First-principles data

Cd8S7Se in R3m, #160, neutral hydrogen interstitial defect, 48-atom simulation cell, with respect to the elemental phases | r2SCAN+SOC (remark: doubtful: it includes the strain energy of another functional's geometry) | energy of formation: 1.98 eV